First-principles data

Crystal; Symmetry; Method; Remark; Result
La5Si2O12; C2/m; r²SCAN; -; "theoretical density 5.742 g/cm^3; average nearest-neighbor distance ⟨dNN⟩ 2.080 Å; lattice parameter a 12.64 Å; unit-cell edge length b 5.809 Å; lattice parameter c 7.773 Å; interaxial angle β in the conventional cell 107.2 degrees"
cubic xenon; Im-3m; GLLB-SC; doubtful; hole eff. mass (directional harmonic avg.) 2.292 m_0